DFT results

tetragonal Cu₃SiS₄ (I4̄2m, No. 121) by r2SCAN meta-GGA -> theoretical band gap 0.00 eV